reaction OH* → H* + O* on Al/Rh-terminated RhAl(110) precovered with 5.9 Al(CH3) per nm², surface cell area 1.01 nm²
functional: RPBE//rev-vdW-DF2
remark: the surface itself rearranges; the layer rearranges into a higher form than its reference, and a lower one may exist; only an estimate, as no saddle converged
E<sub>a</sub> from the adsorbed reactant: 1.99 eV

Ir(111) with no preadsorbed species, band of the antisymmetric C-H stretch of CH3 bonded to C (one mode per cell) at the reacting site after the step Pt(MeCp)Me3 → Pt(MeCp)Me2* + Me*, cell area 1.0 nm²
functional: rev-vdW-DF2
remark: not checked against measurements; other bonds also changed, which the equation doesn't show; the product may have lower forms
IR intensity per cell with the field normal to the surface: 8.2 km/mol

fluorine-on-oxygen substitutional defect in InGaZnO<sub>4</sub> (amorphous), oxygen site, original nearest neighbors: Ga 1.89 Å, Zn 2.02 Å, In 2.18 Å
functional: DFT (r2SCAN)
remark: a learned potential made the glass; not checked against measurements; one site in one model
Fermi level, counted upwards from the conduction band minimum, at which the ion takes two electrons and parts into a neutral O vacancy and a distant ion (charge +1): 1.02 eV

β-Si3N4(0001) with 6.0 NH2 and 6.0 NH per nm², reaction N-Ti(NMe2)3* + N2H4 → N-Ti(NMe2)2(NHNH2)* + HNMe2 (co-reactant's ligand exchange; following N-H* + Ti(NMe2)4 → N-Ti(NMe2)3* + HNMe2; the grafted Ti is bonded to one NH of the surface), 1.50 nm² cell
functional: transition-state theory on HSE06-D3(BJ)//r2SCAN+rVV10
remark: r2SCAN+rVV10 missed its lab check on barriers
log10(k<sub>f</sub>/s⁻¹) at 300 °C starting from the adsorbed pre-reaction complex: 5.8
log10(k<sub>f</sub>/s⁻¹) at 400 °C starting from the adsorbed pre-reaction complex: 6.9

hexagonal lanthana, Sr–Al complex (Sr<sub>La</sub>–Al<sub>La</sub>), charge 0, spin 1/2, about C1 symmetry, nucleus: La with 7 O at 2.33 to 2.70 Å, 2.63 Å from the atom with the most spin
functional: DD-PBE0 on HSE06 geometries
remark: a lower, rearranged state exists
spin-up minus spin-down electron count in the atom's Voronoi cell: 0.013 electrons

diffusion of the Mo self-interstitial along the coincidence interface of tetragonal MoSi2(110) with N-terminated wurtzite AlN(000-1), periodic interface cell with 4:9 surface cells, 0.1° between the lattices, AlN strain -2.8% × -3.1%
functional: DFT (PBEsol)
remark: the same calculation in r2SCAN missed its lab check; an idealized interface; the defect's lowest form includes an antisite, and might come apart
energy change on moving the defect from bulk MoSi<sub>2</sub> to the boundary (negative if energetically favourable): -6.86 eV

an extra Mg atom in borosilicate glass with four B to 15 Si, charge +2, mean over cells
functional: DFT (r2SCAN)
remark: the glass is a bond-switching model
Bader charge on the magnesium (Mg) atom before migration: 1.79 e
total magnetization at the starting point of the migration path: 0.0 μB
Mg nearest-neighbor distance before migration: 2.02 angstrom
host strain energy at the start of the migration path: 1.94 eV

perovskite-type SrZrO<sub>3</sub> in which niobium replaces 1 of the zirconium atoms and nitrogen replaces 1 of the oxygen atoms in 8 formula units, lowest-energy config. found, stress = 0, SG P1, pseudocubic a ≤ b ≤ c
functional: PBEsol on r2SCAN+rVV10 geometries
remark: not checked against measurements
average Born effective charge of Nb along the a axis: 6.42 e
bb component of the Born effective charge tensor averaged over Nb sites: 6.43 e
mean Nb Born charge Z* parallel to the c axis: 6.57 e
average Born effective charge of O along the a axis: -2.89 e
bb component of the Born effective charge tensor averaged over O sites: -2.90 e
mean O Born charge Z* parallel to the c axis: -2.76 e

HfO<sub>2</sub> layer on the (001) surface of silicon, added Cl atom (bonded to 1 Si at 2.14 Å and 1 Hf at 2.73 Å with an angle of 113°; 1.0 Å into the amorphous HfO2 from the interface) at a Si dangling bond (backed by three Si) with added Cl (charge 0; at the interface) in a stack
functional: PBEsol ΔSCF on HSE06 geometries
remark: atoms' shifts narrowly missed their lab check; one small model of the interface
Cl 2p3/2 peak position in binding energy (zero at the Si VBM, one-point experimental calibration): 199.46 eV

amorphous indium gallium zinc oxide with an atomic ratio of In:Ga:Zn = 4:1:1, In atom (bonded to 6 O; 3.94 Å from the defect) at interstitial H (charge -1; as H on metal; nearest metals Ga at 1.6 Å, In at 2.8 Å, In at 3.1 Å, In at 3.3 Å and Ga at 3.3 Å)
functional: LAK on r2SCAN geometries
remark: such values missed their lab check, which had only other elements; a learned potential made the glass; usually not the lowest form at this charge
C_Q(¹¹⁵In): -159 MHz

amorphous SiO<sub>2</sub> with a surface OH density of 4.1 nm⁻², reaction O-H* + O-P(NMe2)2* → (O)2P(NMe2)* + HNMe2 (later ligand exchange; following O-H* + P(NMe2)3 → O-P(NMe2)2* + HNMe2; the grafted P is bonded to one O of the surface), 1.45 nm² supercell
functional: HSE06-D3(BJ)//r2SCAN+rVV10
remark: r2SCAN+rVV10 missed its lab check on barriers; a lower path may exist; one patch of a glass that a learned potential made
activation energy: 1.36 eV
reverse activation energy relative to the adsorbed products: 1.76 eV

gas-phase dissociative electron attachment e⁻ + Y(OH)(OEt)2 → Y(OH)(OEt)⁻ + OEt
functional: B2GP-PLYP-D3(BJ)//ωB97X-D3(BJ)
remark: not checked against measurements; a structure keeps a stray imaginary mode
0 K thermochemical threshold energy: 3.99 eV

MoS<sub>2</sub> (molybdenum disulphide), knocked-on molybdenum atom, 2H stacking, CN = 6 (S), N = 150 atoms, T = 0 K, lattice from r2SCAN+rVV10, recoil tilted ~3° from [-1010], 38° from the vector to a bonded atom, impact parameter b = 1.5 Å for the S 1.9 Å downrange, E<sub>PKA</sub> = 42.8 eV, single run
functional: DFT (r2SCAN)
remark: not checked against measurements
excess potential energy ΔE<sub>pot</sub> over the pristine lattice at the trajectory's highest-energy snapshot: 33.98 eV

sapphire (aluminum oxide), Zn–Ge complex (Zn<sub>Al</sub>–Ge<sub>Al</sub>), charge +1, spin 1/2, about C1 symmetry, nucleus: O with 3 Al at 1.85 to 1.95 Å and 1 Zn at 1.93 Å, 2.7 Å from the atom with the most spin
functional: hybrid DFT (HSE06)
principal component of A(¹⁷O) with the smallest absolute value: 3.17 MHz
intermediate-magnitude principal value of the ¹⁷O hyperfine tensor: 3.33 MHz
principal component of A(¹⁷O) with the largest absolute value: -75.8 MHz
core-polarisation term of the isotropic ¹⁷O HFCC: 21.9 MHz

HfSiO4 [I41/amd], La on Hf's site, charge 0, spin 1/2, about C1 symmetry, nucleus: La with 8 O at 2.30 to 2.48 Å, part of the defect, 4.85 Å from the atom with the most spin
functional: hybrid DFT (HSE06)
remark: the defect's images may have set the spin's place
spin-up minus spin-down electron count in the atom's Voronoi cell: 0.004 electrons
N<sub>p</sub>↑ − N<sub>p</sub>↓ in the atom's PAW sphere: 0.003 electrons

gaseous AlC5H12N in the saturated vapor over solid Al2(C5H10N)2H4 (C5H10N has SMILES C1CC[N-]CC1), molecular crystal, space group P21/c, 2 formula units per primitive cell
functional: PBE0-D4//rev-vdW-DF2
remark: the same calculation in rev-vdW-DF2 missed its lab check on differences between like compounds; melting and decomposition are ignored; this method overstates metal-organics' vapor pressures, on average over tenfold
amount fraction at the temperature at which the equilibrium vapour pressure is 1 Torr: 2.2e-12

alpha-gallium(III) nitride, Os substitutional on Ga (Os<sub>Ga</sub>), spin-1/2 center with charge +2, near-Cs symmetry
functional: r2SCAN on HSE06 geometries
combined contribution of all gallium atoms to the net spin magnetisation: 0.09 electrons
combined contribution of all nitrogen atoms to the net spin magnetisation: 0.33 electrons
combined contribution of all osmium atoms to the net spin magnetisation: 0.58 electrons

clean (11-20)-oriented AlN surface, reaction B(C2H5)3(g) → B(C2H5)2* + C2H5* (dissociative adsorption; B(C2H5)2 goes to the N atom and C2H5 to the Al atom) at two bonded surface atoms (bare Al and bare N), 1.07 nm² supercell
functional: HSE06-D3(BJ)//r2SCAN+rVV10
remark: its k-points omit Γ, so the gap may be too wide
computed gap between the highest occupied and lowest unoccupied levels of the unreacted thin slab (surface states included): 4.75 eV
position of the slab's highest filled level on the vacuum scale prior to the reaction step: -6.55 eV
slab LUMO energy relative to vacuum before the reaction step: -1.80 eV
computed band gap E<sub>g</sub> of the thin slab with surface states at the transition-state geometry: 4.47 eV
computed band gap of the thin slab with adsorbed products (surface states included): 4.21 eV

rutile germania [No. 136], Cr substitutional on Ge (Cr<sub>Ge</sub>), charge -1, spin 3/2, about D2h symmetry, nucleus: O with 2 Ge at 1.84 Å and 1 Cr at 1.96 Å, 1.96 Å from the atom with the most spin, mean of 2 alike
functional: hybrid DFT (HSE06)
N<sub>p</sub>↑ − N<sub>p</sub>↓ in the atom's PAW sphere: -0.002 electrons

In-Zn-O in the amorphous phase (In:Zn at. ratio 1:3), Zn atom (bonded to 4 O; 2.57 Å from the defect) at interstitial H (charge +1; as a hydroxyl; nearest metals Zn at 2.4 Å, Zn at 2.4 Å, Zn at 2.6 Å, In at 2.6 Å and In at 2.9 Å)
functional: HSE06 on r2SCAN geometries
remark: such values missed their lab check; a learned potential made the glass
C_Q(⁶⁷Zn): 23.3 MHz

amorphous indium gallium zinc oxide with an atomic ratio of In:Ga:Zn = 1:2:1, O atom (bonded to 2 In and 1 Ga; 3.55 Å from the defect) at an O vacancy holding two H (charge 0; as two H on metals; the missing O was bonded to 2 Ga and 1 Zn; nearest metals Zn at 1.7 Å, Ga at 1.9 Å, Ga at 2.1 Å, Ga at 3.1 Å and Zn at 3.3 Å)
functional: LAK on r2SCAN geometries
remark: such values missed their lab check; a learned potential made the glass
¹⁷O C_Q: 4.21 MHz

surface reaction SiH<sub>3</sub>Cl* → SiH<sub>2</sub>Cl* + H* over MnP-structured RhSi(011), Si-terminated, axes b < a < c, with a preadsorbed F density of 15.2 per nm², surface cell area 1.58 nm²
functional: RPBE//rev-vdW-DF2
remark: the layer has a lower arrangement that the search missed; the surface itself rearranges; counts from the reactant's rearranged layer; the top may be too high, as its layer is in a higher form than the reactant's; may include a further rebuilding of the surface; the layer is metastable; a lower path, on which other bonds change too, may exist; only an estimate, as no saddle converged; a reactant or product has no intact minimum
apparent activation energy relative to the gas-phase reactant: 3.30 eV

gaseous F3NO, name: trifluoramine oxide
functional: G0W0@ωB97X-D3(BJ)//ωB97X-D3(BJ)
remark: not checked against measurements
binding energy of occupied level 4, counted from the highest, with levels of like energy grouped: 20.5 eV
binding energy of occupied level 5, counted from the highest, with levels of like energy grouped: 22.4 eV
binding energy of occupied level 6, counted from the highest, with levels of like energy grouped: 26.0 eV
binding energy of occupied level 7, counted from the highest, with levels of like energy grouped: 37.7 eV
binding energy of occupied level 8, counted from the highest, with levels of like energy grouped: 39.1 eV

Ru(cyclo[CCHCHCHCHCH]) adsorbed on Ru/Si-terminated CsCl-type RuSi(110) precovered with 14.4 Si per nm², surface cell area 0.97 nm²
functional: RPBE//rev-vdW-DF2
remark: the same calculation in rev-vdW-DF2 missed its lab check on clean surfaces; the surface itself rearranges; it binds differently on the clean surface
adsorption energy relative to that on the clean surface (positive = destabilized): -1.65 eV

bare tetragonal SrTiO3(001), SrO-ended, ordered monolayer of the amine C10H6F17N (R-NH2 → RNH2*, R = 1H,1H,2H,2H-perfluorodecyl), coverage 1.65 molecules nm⁻², 1 per surface cell
functional: r2SCAN+rVV10 on rev-vdW-DF2 geometries
remark: this kind of calculation missed its lab check; such changes were mostly too negative
ΔΦ (vacuum level shift, no band bending): 0.15 eV

rutile SnO2 [P42/mnm], Fe on Sn's site, charge -1, 5 unpaired electrons, no free-carrier scattering, 1e20 defects/cm³, averaged over directions
functional: PBEsol (partly with r2SCAN force constants) + T-matrix and Boltzmann transport
remark: the same calculation in r2SCAN missed its lab check on dopants that give free carriers; the defect's scattering is probably a little low; leaves out scattering by the defect's spin or reorientation
κ<sub>L</sub> (300 K, defect IFC perturbation only): 33.2 W/m-K

the aqueous cleavage of the Ti-N bond of TiF3-NHTi(OH)3 (a cluster model of the oxidised surface of a nitride of Ti) by F⁻, 3 further explicit waters, etchant at 1 mol/L, a path on which the metal first binds the new group
functional: PBE0-D3(BJ)/SMD//B3LYP-D4
remark: this method missed its lab check; no saddle was found, so a constrained structure stands in for it; includes the metal's uptake of water; the metal may hold too few waters; forms with a further bridge, which can be much lower, were left out
G(TS2) − G(separated reactants) for the Ti–N bond-breaking step at 25 °C: -66.2 kJ/mol

alpha-germanium, S–C complex (S<sub>Ge</sub>–C<sub>Ge</sub>), at the measured lattice, charge +1, spin 1/2, about C3v symmetry, nucleus: Ge with 4 Ge at 2.44 to 2.46 Å, 3.52 Å from the atom with the most spin, mean of 3 alike
functional: r2SCAN on HSE06 geometries
remark: the isotropic part lacks core polarization
isotropic component of the germanium-73 hyperfine tensor: -14.0 MHz
b(⁷³Ge) (hyperfine tensor with A∥ = a + 2b): -2.37 MHz

MgO (magnesia) [No. 225], vacancy–Sc complex (v<sub>Mg</sub>–Sc<sub>Mg</sub>), charge -1, atom: Sc with 6 O at 2.03 to 2.19 Å, part of the defect
functional: PBEsol ΔSCF on r2SCAN geometries
remark: such values missed their lab check, which had only other elements
Sc 2p binding energy minus that of scandium substituting for magnesium in charge state +1: -0.91 eV

freestanding (101)-oriented ZrO<sub>2</sub> thin film 8 cation layers thick, cut from the ferroelectric orthorhombic Pca2_1 phase, top and bottom surfaces each losing 2 O per 37 Å² cell and gaining 2 F per O lost, polar direction c
functional: PBEsol on r2SCAN+rVV10 geometries
remark: not checked against measurements; includes the effect of the field from its faces' net charge; the bare film is only metastable; it may have no barrier to the lower form; only metastable
ΔE<sub>rxn</sub> per O exchanged for 2 F (clean-slab reference, HF consumed, H<sub>2</sub>O formed, negative if favored): -2.302 eV

glassy GeSe<sub>2</sub>, reaction Se-Se + H2S → Se-SH + H-Se of one molecule with one Se-Se bond, at one 2.36 Å bond picked as typical, with the attacked Se bonded to 1 Se and 1 Ge, and the leaving Se to 1 Ge and 1 Se at an angle of 98° to the bond, with the molecule beside it, before it reacts
functional: r2SCAN+rVV10
remark: a learned potential made the glass
r(Se_attacked···Se_leaving): 2.36 angstrom
distance from the molecule-derived S to the attacked Se site: 3.72 angstrom
distance of the transferred hydrogen atom from the molecule's sulfur atom: 1.35 angstrom
internuclear distance r from the migrating H to the leaving-group Se: 2.81 angstrom

InAs (indium(III) arsenide) [No. 216], shear plane (001), shear direction [110], remaining stresses zero
functional: DFT (r2SCAN)
change in volume when sheared to 21% strain: -0.4 %
change in volume when sheared to 24.5% strain: -0.7 %
change in volume when sheared to 28% strain: -1.0 %
change in volume when sheared to 31.5% strain: -1.3 %
change in volume when sheared to 35% strain: -1.7 %
change in volume when sheared to 38.5% strain: -7.7 %